Computed values

DFT-HSE06 gives beta-YPS a net magnetic moment of 0.00 μB per atom.
DFT-r2SCAN gives cubic Cs2CdTcCl6 in Fm-3m a net magnetic moment of 0.50 μB per atom.
r²SCAN+U predicts that Fe3RhF12 in R-3c has a net magnetic moment of 0.00 μB per atom.
DFT-r2SCAN gives orthorhombic YScSi3 in Pmma a net magnetic moment of 0.00 μB per atom.